First-principles data

Si(100)-(2×1), with one F on each dimer atom, etch step (*Si)GeF3 + F(g) → *Si• + GeF4(g) (F• breaking the last Ge-Si back bond, from the Ge side; once the site has reacted with 2 F2; Ge in place of the reacting Si atom), 1.18 nm² cell; r2SCAN+rVV10; zero-point correction to the reaction energy (from the separated reactants to the separated products): 0.04 eV
Si0.5Ge0.5(100)(2×1) with two H per dimer (one on each atom), etch step F2(g) → F (on the site's neighbour Ge) + F (on the site's neighbour Ge), with the surface's Ge-Ge parted (the first reaction of F2 near the Si-Ge back bond of (*Ge)(*GeH)(*Si)SiH), at a site with one Si that starts bonded to H at 1.49, Si at 2.36, Ge at 2.40 and Ge at 2.45 Å, 1.22 nm² cell; r2SCAN+rVV10 (remark: one random arrangement of the alloy); zero-point correction to the reaction energy (from the separated reactants to the product): 0.03 eV
amorphous SiO2 with 4.1 Si-CH3 per nm², etch step (*O)3Si(CH3) + H2O(g) → (*O)3Si(OH) + CH4(g) (H2O replacing CH3), at the Si that starts bonded to O at 1.61, O at 1.64, O at 1.66 and C at 1.84 Å, whose 1.84 Å bond breaks, 1.45 nm² cell; r2SCAN+rVV10 (remark: may include the release of crowding strain; one patch of a glass that a learned potential made; one site of one small amorphous model); zero-point correction to the reaction energy (from the separated reactants to the separated products): 0.01 eV
H-covered AlN(0001), reaction In(CH3)3(g) + H* → In(CH3)2* + CH4(g) (exchange with a surface group; the molecule's C atom bonds to the surface group's H atom, and the rest of the molecule stays on the surface) at a surface Al atom, H on three top atoms in four, 1.00 nm² cell; r2SCAN+rVV10 (remark: other bonds change too); zero-point correction to the reaction energy (from the separated reactants to the separated products): 0.12 eV
non-crystalline Si3N4, reaction Si-N + HCl → Si-Cl + H-N of one molecule with one Si-N bond, attack on the Si of an SiN4 unit at one 1.65 Å bond chosen for a low saddle point, leaving N shared by 3 Si at 118° and 132° to that bond; r2SCAN+rVV10 (remark: a learned potential made the glass; the molecule falls apart with no barrier; the attacked bond doesn't fully break); zero-point correction to the reaction energy (from the free gas and the empty glass): 0.20 eV
fluorinated monoclinic HfO2(001), with 7.6 bridging F per nm², etch step HCl(g) → Cl (on 1 Hf) + H (on 1 O) (HCl splitting its H-Cl bond, starting over Hf and O), surface area of 1.06 nm² per cell; r2SCAN+rVV10 (remark: the surface is metastable, as it has a lower form); zero-point correction to the reaction energy (from the separated reactants to the product): 0.14 eV
bare monoclinic WO3(001), reaction SiMe3(NMe2) → SiMe3* + NMe2* (dissociative adsorption), 1.08 nm² cell; r2SCAN+rVV10 (remark: a structure isn't fully relaxed); zero-point correction to the reaction energy (from the separated reactants to the product): 0.01 eV
Mo(110) with a terrace I coverage of 3.6 nm⁻², etch step *MoI3 + *I → MoI4(g) (the Mo is an adatom, and takes I from the terrace), surface area of 1.12 nm² per cell; r2SCAN+rVV10 (remark: the open-shell product is less sure); zero-point correction to the reaction energy (to the separated products): -0.03 eV
adsorbate-free Ge(100)-p(2×2), buckled dimers, etch step (*Ge)2(*GeF)GeF → the surface without it + GeF2(g) (GeF2 leaving, with its neighbour's F; once the site has reacted with 1 F2), surface area of 1.28 nm² per cell; r2SCAN+rVV10 (remark: for the first to leave a perfect terrace); zero-point correction to the reaction energy (to the separated products): -0.09 eV
clean CoSi2(111) surface terminated by a Si-Co-Si trilayer, etch step XeF2(g) → F (on 1 Si) + XeF (on 1 Si) (XeF2 breaking its Xe-F bond), surface area of 1.10 nm² per cell; r2SCAN+rVV10; zero-point correction to the reaction energy (from the separated reactants to the product): 0.02 eV